TaNbW2Se8 (space group Pmm2) by GFN1-xTB (tight binding) (remark: without LO-TO splitting) → highest zone-center phonon 298 cm-1
ZnMnTe2 (space group Pmmm) by PET-OMat-S (machine-learned potential) → shear modulus (Hill average) 24.10 GPa, Young's modulus (Hill average) 62.60 GPa, highest zone-centre vibration of the computed cell 161.5 cm⁻¹, Poisson's ratio (Hill average) 0.299, longitudinal speed of sound in a polycrystal 3.612 km/s, transverse speed of sound in a polycrystal 1.935 km/s
Sr5Zn4Al (space group P4/mmm) by DFT-PBEsol → bulk modulus 43 GPa
ordered W0.5Mo0.5S2 (space group P-6m2) by PBE+D3(BJ) → lattice constant a 3.151 Å, lattice constant c 12.10 Å, density 6.512 g/cm³, mean distance to the nearest neighbour 2.403 Å, shortest distance from W to its first shell of neighbours 2.407 Å, longest distance from W to its first shell of neighbours 2.407 Å